Calculated properties

With RPBE//r2SCAN+rVV10, we obtain for the reaction O-H* + O-P(NMe2)2* → (O)2P(NMe2)* + HNMe2 (later ligand exchange; following O-H* + P(NMe2)3 → O-P(NMe2)2* + HNMe2; the grafted P is bonded to one O of the surface) on amorphous SiO$_2$ with 4.1 × 10¹⁴ OH groups/cm² (1.45 nm² cell) (remark: r2SCAN+rVV10 missed its lab check on barriers; a lower path may exist; one patch of a glass that a learned potential made) an activation barrier of 0.97 eV and a reverse barrier (from the adsorbed products) of 1.31 eV.
With HSE06-D3(BJ)//r2SCAN+rVV10, we obtain for the reaction B(C2H5)3(g) + H* → B(C2H5)2* + C2H6(g) (exchange with a surface group; the molecule's C atom bonds to the surface group's H atom, and the rest of the molecule stays on the surface) at a surface In atom on H-covered InN(0001) (H on three top atoms in four, 1.30 nm² cell) (remark: not checked against measurements) an activation barrier (from the adsorbed state) of 0.92 eV, a transition-state energy (relative to the separated reactants) of 0.04 eV, a reverse barrier (from the adsorbed products) of 0.64 eV and an overall barrier (largest rise from any state to a later one, desorption included) of 0.92 eV.
With rev-vdW-DF2//r2SCAN+rVV10, we obtain for the reaction Si-H* + VOCl3 → Si-VOCl2* + HCl (ligand exchange on a hydrogen-ended surface) on Si(100) (2×1) surface with two H per dimer, one on each dimer atom (1.18 nm² cell) (remark: not checked against measurements) an activation barrier (from the adsorbed state) of 1.35 eV, a transition-state energy (relative to the separated reactants) of 0.98 eV and a reverse barrier (from the adsorbed products) of 0.13 eV.
With r2SCAN+rVV10, we obtain for the reaction Si-O + HF → Si-F + H-O of one molecule with one Si-O bond in amorphous-phase CaMgSi$_2$O$_6$ (mean over 2 typical bonds) (remark: barely checked against measurements; a learned potential made the glass; probably about 0.2 eV too low, to judge by coupled cluster on molecules; the search is unsure in glasses with a metal; many such bonds gave no path; the molecule may have easier ways to react; includes the molecule's move from another atom, where it may react more easily) an activation barrier (from the molecule's lowest state beside the bond) of 1.51 eV.
With r2SCAN+rVV10, we obtain for the reaction O-Zr(NMe2)3* → O-ZrH(NMe2)2* + MeN=CH2 (β-hydride elimination; following O-H* + Zr(NMe2)4 → O-Zr(NMe2)3* + HNMe2; the grafted Zr is bonded to two O of the surface) on hydroxylated monoclinic ZrO2(-111), with 4.5 bridging OH per nm² (1.33 nm² cell) (remark: not checked against measurements) an activation barrier of 1.87 eV, a reverse barrier (from the adsorbed products) of 0.18 eV and an overall barrier (largest rise from any state to a later one, desorption included) of 2.54 eV.
With r2SCAN+rVV10, we obtain for the reaction H2O → OH* + H* (dissociative adsorption) on bare (-111) surface of monoclinic HfO$_2$ (1.31 nm² cell) (remark: this method missed its lab check on barriers; a lower path may exist) an activation barrier (from the adsorbed state) of 0.30 eV, a transition-state energy (relative to the separated reactants) of -1.19 eV and a reverse barrier of 0.25 eV.
With r2SCAN+rVV10, we obtain for the etch step (*N)2(*NH)SiF + H2O(g) → (*N)(*NH)SiF(OH) + *NH (H2O breaking the Si-N back bond (to *N)) on amorphous Si$_3$N$_4$ terminated with 4.3 F atoms and 4.3 NH groups per nm² (at the Si that starts bonded to F at 1.59, N at 1.69, N at 1.80 and N at 1.84 Å, whose 1.84 Å bond breaks, 1.16 nm² cell) (remark: this method missed its lab check on barriers; its edge-sharing tetrahedra may be unusually reactive; one patch of a glass that a learned potential made; one site of one small amorphous model; the surface is metastable, as it has a lower form) an activation barrier (from the adsorbed state) of 1.28 eV, a transition-state energy (relative to the separated reactants) of 0.64 eV and a reverse barrier of 2.69 eV.
With rev-vdW-DF2 on r2SCAN+rVV10 geometries, we obtain for the reaction Ge-S + H2 → Ge-H + H-S of one molecule with one Ge-S bond in amorphous-phase GeS$_2$ (at one 2.25 Å bond picked for a low transition state, with the attacked Ge bonded to 4 S, and the leaving S to 2 Ge at an angle of 104° to the bond) (remark: barely checked against measurements; a learned potential made the glass; other bonds change too; probably about 0.2 eV too low, to judge by coupled cluster on molecules; the highest of 2 saddles; the molecule is no longer intact at the start; a higher saddle may lie on the way) an activation barrier (from the molecule's lowest state beside the bond) of 0.86 eV.
Calculations on the ligand transfer F* + MoO2Cl2 → Cl* + MoO2FCl, which hands Cl to a top Zn atom (originally bonded to 4 F and 1 O) on F-terminated wurtzite ZnO(10-10) with 11.9 F/nm² (1.34 nm² cell) with RPBE//r2SCAN+rVV10 (remark: r2SCAN+rVV10 missed its lab check on barriers; a lower path may exist; other bonds change too; the surface is metastable, as it has a lower form) yield an activation barrier (from the adsorbed state) of 0.46 eV, a transition-state energy (relative to the separated reactants) of 0.81 eV and a reverse barrier (from the adsorbed products) of -0.02 eV.
With HSE06-D3(BJ)//r2SCAN+rVV10 with a ωB97M-V cluster correction, we obtain for the etch step (*Ge)2(*GeH)Ge• + HCl(g) → (*Ge)2(*GeH)GeCl + H(g) (the dangling bond taking Cl from HCl) on Ge(100)-(2×1), with one H on each dimer atom (1.28 nm² cell) (remark: r2SCAN+rVV10 missed its lab check on barriers; semilocal DFT tends to lower or remove radicals' barriers) an activation barrier (from the adsorbed state) of 1.30 eV, a transition-state energy (relative to the separated reactants) of 1.09 eV, a reverse barrier (from the adsorbed products) of 0.22 eV and an overall barrier (largest rise from any state to a later one, desorption included) of 1.30 eV.
With RPBE//r2SCAN+rVV10, we obtain for the reaction H2S(g) → SH* + H* (dissociative adsorption; SH goes to the In atom and H to the As atom) at a threefold atom at the trench's edge and the dimer atom that it bears (bare In and bare As) on clean β2(2×4) reconstruction of InAs(001) (2.96 nm² cell) (remark: r2SCAN+rVV10 missed its lab check on barriers) an activation barrier (from the adsorbed state) of 0.62 eV, a transition-state energy (relative to the separated reactants) of 0.47 eV and a reverse barrier of 0.80 eV.
Calculations on the reaction I* + H* → HI(g) (recombinative desorption) at the two atoms of one dimer (Ge-I and Sn-H) on otherwise Cl-covered Ge(001)-2×1 (2.56 nm² cell) with RPBE//r2SCAN+rVV10 (remark: r2SCAN+rVV10 missed its lab check on barriers) yield an activation barrier of 0.87 eV, a reverse barrier (from the adsorbed products) of 0.18 eV and an overall barrier (largest rise from any state to a later one, desorption included) of 0.88 eV.
Calculations on the reaction H2O → OH* + H* (dissociative adsorption) on bare beta-Ga$_2$O$_3$(010) (1.37 nm² cell) with r2SCAN+rVV10 (remark: this method missed its lab check on barriers; no saddle was found; the barrier from the intact adsorbed state is unknown) yield an activation barrier (from the start of the path) of 0.00 eV.
Calculations on the reaction AsH2C(CH3)3(g) + CH3* → AsHC(CH3)3* + CH4(g) (exchange with a surface group; the molecule's H atom bonds to the surface group's C atom, and the rest of the molecule stays on the surface) at a surface Ga atom on otherwise adsorbate-free GaSb(110) surface (a neighbouring Sb bears H, 1.58 nm² cell) with r2SCAN+rVV10 (remark: not checked against measurements) yield an activation barrier (from the adsorbed state) of 1.25 eV, a transition-state energy (relative to the separated reactants) of 0.21 eV and a reverse barrier (from the adsorbed products) of 1.34 eV.
Calculations on the etch step (*C)2(*CH)CH + I(g) → (*C)2(*CH)C• + HI(g) (I• taking H) on H-terminated diamond(100)-(2×1) with one H per dimer atom (1.01 nm² cell) with rev-vdW-DF2//r2SCAN+rVV10 (remark: r2SCAN+rVV10 missed its lab check on barriers; no saddle was found; semilocal DFT tends to lower or remove radicals' barriers; the gas has taken charge in one state, which semilocal DFT tends to put too low) yield an activation barrier (from the adsorbed state) of 1.81 eV.
With RPBE//r2SCAN+rVV10, we obtain for the ligand transfer F* + SiHCl(CH3)2 → Cl* + SiHF(CH3)2, which hands Cl to a top Pb atom (originally bonded to 7 F) on β-PbF2(111) (1.35 nm² cell) (remark: r2SCAN+rVV10 missed its lab check on barriers) an activation barrier (from the adsorbed state) of 0.56 eV and a transition-state energy (relative to the separated reactants) of 0.84 eV.
Calculations on the reaction SiH3(NiPr2) → SiH3* + NiPr2* (dissociative adsorption) on bare anatase TiO2(101) (1.16 nm² cell) with RPBE//r2SCAN+rVV10 (remark: r2SCAN+rVV10 missed its lab check on barriers) yield an activation barrier (from the adsorbed state) of 1.43 eV, a transition-state energy (relative to the separated reactants) of 1.81 eV, a reverse barrier of 0.88 eV and an overall barrier (largest rise from any state to a later one) of 1.81 eV.
Calculations on the ligand transfer F* + AlCl3 → Cl* + AlFCl2, which hands Cl to a top Zn atom (originally bonded to 5 F) on ZnF$_2$ (110) (1.65 nm² cell) with ωB97M-V//r2SCAN+rVV10 (remark: r2SCAN+rVV10 missed its lab check on barriers; no saddle was found) yield an activation barrier (from the adsorbed state) of 2.30 eV.
With ωB97M-V//r2SCAN+rVV10, we obtain for the ligand transfer F* + SiCl4 → Cl* + SiFCl3, which hands Cl to a top Ga atom (originally bonded to 5 F; already with 1 Cl in place of as many F) on GaF$_3$(01-12) at its fivefold site (2.01 nm² cell) (remark: r2SCAN+rVV10 missed its lab check on barriers; a higher saddle may lie on the way; other bonds change too; the saddle covers only a later part of the step) an activation barrier (from the start of the path) of 0.00 eV and a transition-state energy (relative to the separated reactants) of -0.76 eV.
Calculations on the reaction O-H* + La(iPrCp)3 → O-La(iPrCp)2* + iPrCpH (first ligand exchange) on La$_2$O$_3$ (0001) (hexagonal, hydroxylated, 10.0 OH/nm²) (1.20 nm² cell) with rev-vdW-DF2//r2SCAN+rVV10 (remark: r2SCAN+rVV10 missed its lab check on barriers; a higher saddle may lie on the way; crowded by its periodic images) yield an activation barrier (from the adsorbed state) of 0.59 eV, a transition-state energy (relative to the separated reactants) of -1.21 eV and a reverse barrier (from the adsorbed products) of 0.23 eV.
Calculations on the etch step (*Ge)(*Si)GeH2 + H(g) → (*Ge)GeH3 + *Si• (H• breaking the Ge-Si back bond, from the Ge side; once the site has reacted with 1 H2) on Si0.5Ge0.5(100)-(2×1), with one H on each dimer atom (at a site with one Ge that starts bonded to H at 1.53, H at 1.54, Si at 2.39 and Ge at 2.43 Å, whose 2.39 Å bond breaks, 1.22 nm² cell) with r2SCAN+rVV10 (remark: this method missed its lab check on barriers; for an etchant aimed at that atom, though a free one may go elsewhere; no saddle was found; one random arrangement of the alloy; semilocal DFT tends to lower or remove radicals' barriers) yield an activation barrier (from the start of the path) of 0.00 eV.
Calculations on the reaction OH* + H* → H2O(g) (recombinative desorption) at an adatom and the nearest rest atom (N-H and Al-OH) on otherwise H-terminated AlN(0001)-(2×2) with N adatoms (1.00 nm² cell) with rev-vdW-DF2//r2SCAN+rVV10 (remark: r2SCAN+rVV10 missed its lab check on barriers; the saddle may be that of another motion) yield an activation barrier of 2.72 eV.
Calculations on the reaction Si-Si + H2 → Si-H + H-Si of one molecule with one Si-Si bond in amorphous SiOₓ with x = 1.75 (modelled as Si40O70) (at the bond with the lowest transition state found) with rev-vdW-DF2 on r2SCAN+rVV10 geometries (remark: barely checked against measurements; the glass is a bond-switching model; probably about 0.2 eV too low, to judge by coupled cluster on molecules) yield an activation barrier (from the molecule's lowest state beside the bond) of 2.51 eV.
Calculations on the reaction Y-O + NH3 → Y-NH2 + H-O of one molecule with one Y-O bond in amorphous Y2O3 (at one 2.21 Å bond picked as typical, with the attacked Y bonded to 6 O, and the leaving O to 4 Y at angles of 94°, 106° and 132° to the bond) with r2SCAN+rVV10 (remark: barely checked against measurements; a learned potential made the glass; other bonds change too; probably about 0.2 eV too low, to judge by coupled cluster on molecules; the search is unsure in glasses with a metal; the highest of 2 saddles; includes the molecule's move from another atom, where it may react more easily; the attacked bond doesn't fully break) yield an activation barrier (from the molecule's lowest state beside the bond) of 1.07 eV.
Calculations on the etch step (*Si)3CH + O(g) → (*Si)3C• + OH(g) (O• taking H) on 4H-SiC(000-1) slab whose top C atoms each carry one H (0.98 nm² cell) with HSE06-D3(BJ)//r2SCAN+rVV10 (remark: this method missed its lab check on barriers; on the hexagonally stacked one of this polytype's two terraces; semilocal DFT tends to lower or remove radicals' barriers; the gas has taken charge in one state, which semilocal DFT tends to put too low) yield an activation barrier (from the adsorbed state) of 0.01 eV.
With rev-vdW-DF2//r2SCAN+rVV10, we obtain for the etch step ClF3(g) → ClF2 (near the surface, with no covalent bond to it) + F (on 1 Se), where the ClF2 is held as an anion (ClF3 breaking its Cl-F bond) on monolayer MoSe2 (1.51 nm² cell) (remark: not checked against measurements) an activation barrier (from the adsorbed state) of 0.13 eV, a transition-state energy (relative to the separated reactants) of -0.37 eV and a reverse barrier of 0.67 eV.
Calculations on the reaction Ge2H6(g) → GeH3* + GeH3* (dissociative adsorption) at the two atoms of one dimer (bare Si and bare Si) on H-terminated Si$_{0.25}$Ge$_{0.75}$(001)-(2×1) apart from the reaction site, pseudomorphically strained to Si (−3.0%) (2.36 nm² cell) with HSE06-D3(BJ)//r2SCAN+rVV10 with a ωB97M-V cluster correction (remark: r2SCAN+rVV10 missed its lab check on barriers; a lower path may exist; one random arrangement of the alloy) yield an activation barrier (from the adsorbed state) of 0.61 eV, a transition-state energy (relative to the separated reactants) of -0.06 eV, a reverse barrier of 2.71 eV and an overall barrier (largest rise from any state to a later one) of 0.61 eV.
With RPBE//r2SCAN+rVV10, we obtain for the reaction Me* + H* → CH4 (ligand's removal by adsorbed hydrogen; following CH4 → Me* + H*) on bare Cu(111) surface (0.88 nm² cell) (remark: not checked against measurements) an activation barrier of 0.67 eV and a reverse barrier (from the adsorbed products) of 1.84 eV.
Calculations on the etch step *TiBr2 + *Br → TiBr3(g) (the Ti is an adatom, and takes Br from the terrace) on Br-covered Ti(0001) (3.4 Br atoms per nm² on the terrace) (1.19 nm² cell) with RPBE//r2SCAN+rVV10 (remark: not checked against measurements; a higher saddle may lie on the way; its electronic state is in doubt; r2SCAN+rVV10's magnetism here may be an artefact) yield an activation barrier of 0.11 eV and a reverse barrier (from the adsorbed products) of 0.06 eV.
Calculations on the reaction Si-H + CH3OH → Si-OCH3 + H2 of one molecule with one Si-H bond in hydrogenated amorphous silicon carbide (SiC:H) with 42% H (modelled as Si40C44H60) (at the bond with the lowest transition state found) with r2SCAN on r2SCAN+rVV10 geometries (remark: barely checked against measurements; the glass is a bond-switching model; probably about 0.2 eV too low, to judge by coupled cluster on molecules) yield an activation barrier (from the molecule's lowest state beside the bond) of 1.53 eV.
Calculations on the ligand transfer F* + HCl → Cl* + HF, which hands Cl to a top Sn atom (originally bonded to 5 O and 1 F) on fluorinated rutile SnO$_2$(110) surface with F coverage of 9.3 nm⁻² (1.29 nm² cell) with r2SCAN+rVV10 (remark: this method missed its lab check on barriers; sensitive to the slab's thickness) yield an activation barrier (from the adsorbed state) of 0.86 eV, a transition-state energy (relative to the separated reactants) of 0.53 eV, a reverse barrier (from the adsorbed products) of 1.16 eV and an overall barrier (largest rise from any state to a later one, desorption included) of 0.86 eV.
Calculations on the reaction PH3(g) + CH3* → PH2* + CH4(g) (exchange with a surface group; the molecule's H atom bonds to the surface group's C atom, and the rest of the molecule stays on the surface) at a surface In atom on otherwise clean InSb(110) (a neighbouring Sb bears H, 1.80 nm² cell) with r2SCAN+rVV10 (remark: not checked against measurements) yield an activation barrier (from the adsorbed state) of 1.09 eV, a transition-state energy (relative to the separated reactants) of 0.41 eV and a reverse barrier (from the adsorbed products) of 1.33 eV.